Computed values

[HSE06] wurtzite AlN (P6₃mc), hydrogen-zinc pair (Hᵢ–Zn_Al), charge +1, spin 1/2, about Cs symmetry, nucleus: Al with 4 N at 1.87 to 1.90 Å, 1.9 Å from the atom with the most spin, mean of 2 alike: e²qQ/h of ²⁷Al = 3.42 MHz, EFG asymmetry (V_xx − V_yy)/V_zz = 0.77, Voronoi atomic spin population ρ = -0.002 electrons, s contribution to the site's PAW-sphere spin magnetisation = -0.003 electrons, p-orbital spin population in the atom's PAW sphere = -0.004 electrons, d contribution to the site's PAW-sphere spin magnetisation = 0.004 electrons